DFT results

## SnBa2O4, (001) thin film, film thickness ~13 Å
DFT-PBEsol results
EA: 1.29 eV